amorphous InGaZnO4 (cooled at 270 K/ps), In atom (neighbours O at 2.10, 2.16, 2.22, 2.23, 2.24 and 2.27 Å; nearest metal Zn at 3.09 Å; 5.0 Å from the defect) at an O vacancy (charge +1; the missing O was bonded to 2 In, 1 Ga and 1 Zn; nearest metals Ga at 1.9 Å, Zn at 2.0 Å, In at 2.2 Å, In at 2.3 Å and In at 3.7 Å)
functional: r2SCAN meta-GGA
remark: not checked against measurements; a learned potential made the glass; it may ionize in a larger cell; this method's Ga and In couplings were 30 to 70% too small in two measured radicals; the isotropic part lacks core polarization; this form is never the stable one in HSE06
A_iso(¹¹⁵In): 258 MHz
principal value of A(¹¹⁵In) with the smallest magnitude: 254 MHz
¹¹⁵In A-tensor principal value (middle by absolute value): 255 MHz
largest-magnitude eigenvalue of the In-115 hyperfine matrix: 265 MHz